monoclinic Au$_{3}$Cu$_{5}$Co$_{2}$Fe$_{2}$ (space group #8), -1.5% biaxial strain in the (001) plane
functional: MACE-MPA-0 (machine-learned potential)
volume per atom: 13.4 Å³ per atom

rhombohedral CuKRb$_{2}$Cs$_{2}$Sb$_{2}$ (space group #166)
functional: GGA-PBEsol
volume per atom: 39.6 Å³ per atom

MgNbCu4 (space group F-43m)
functional: MS0
volume per atom: 13.4 Å³ per atom

monoclinic AlMg (space group #12)
functional: MS0
volume per atom: 19.3 Å³ per atom

monoclinic Zr$_{2}$Y$_{2}$Se$_{7}$ (space group #12)
functional: MACE-MPA-0 (machine-learned potential)
volume per atom: 33.2 Å³ per atom

rhombohedral In$_{4}$BAs$_{4}$Sb (space group #160)
functional: PET-MAD-S 1.6 (machine-learned potential)
volume per atom: 26.7 Å³ per atom

cubic CoNb$_{7}$ (space group #229)
functional: HISS
volume per atom: 17.2 Å³ per atom

orthorhombic WNbTa$_{6}$C$_{4}$N$_{4}$ (space group #42), +2% uniaxial strain along [010]
functional: PET-OMat-S (machine-learned potential)
volume per atom: 11.3 Å³ per atom